F diffusion along the Σ19 (116)[1-10] symmetric tilt grain boundary in bcc W / DFT-PBEsol (remark: the same calculation in r2SCAN missed its lab check) / segregation energy from the energetically most favorable site in bulk tungsten (negative if exothermic): -3.75 eV